First-principles data

| crystal | symmetry | system | functional | result |
|---|---|---|---|---|
| CoVS3(100) | P21/m | 11.6 Å film | r2SCAN | surface energy 0.92 J/m2 |
| ordered Mg0.4Cd0.6S(010) | Imm2 | 10.2 Å film | HSE06 | ionization potential 6.48 eV |
| CaLaN4 | C2 | - | r2SCAN | density of states within about 0.4 eV of the Fermi level 0.455 states/eV per atom |
| AgBC4N4 | P-43m | Au_B defect, 1 in 4 | MACE-MPA-0 (machine-learned potential) | substitution energy 3.39 eV |
| V5P3N | P63/mcm | neutral O interstitial, 36-atom cell | r2SCAN+rVV10 | density of states within about 0.4 eV of the Fermi level 0.771 states/eV per atom |
| MoAl2 | Cmcm | - | HSE06 | density of states within about 0.4 eV of the Fermi level 0.195 states/eV per atom |
| Ti3Pt2NiGe3 | Imm2 | - | HSE06 | calculated widest gap near the Fermi level 1.074 eV; calculated gap between filled and empty levels 1.074 eV |
| AgCu2PSe4 | I-42m | Co_Cu defect, 1 in 8 | LDA | net spin moment of the cell 2.074 μB; largest spin moment on one atom 1.687 μB |
| La6SnSb | P4/mmm | neutral V_Sb defect, 32-atom cell | r2SCAN+SOC | density of states within about 0.4 eV of the Fermi level 1.196 states/eV per atom |
| CoI3 | R-3 | 2D form, 1 layer | r2SCAN+rVV10 | formation energy -0.42 eV/atom |
| MgPb2S2Se | I4/mmm | neutral Pb vacancy, 30-atom cell, from the pure elements | r2SCAN | formation energy 2.64 eV |
| Fe2PtAu | - | slab cut parallel to the (110) plane, about 8 Å thick, with Li for the outermost Au | PBEsol | mean distance to the nearest neighbour 2.561 Å; height between the outermost atoms 6.123 Å; distance from a replaced site to the nearest atom of the rest of the film 2.719 Å |